Within r2SCAN meta-GGA, Cd_Si at the extrinsic Frank partial in Si (Fd-3m, no. 227) (Burgers vector 1/3⟨111⟩, line along ⟨110⟩, fault plane (111), core structure: 5/7 ring, with every atom fourfold, one defect per 15.4 Å of line) is found to have a nearest-neighbor distance of Cd at the dislocation core, charge state 0 of 2.51 Å, a Löwdin atomic charge of Cd at the dislocation core (defect charge state 0) of 1.18 e, a distance of the lowest-energy site from the dislocation core centre, charge state 0 of 2.4 Å and a ΔV/V (Voronoi) of its most favorable site in the clean core (q = 0) of 5.0 %.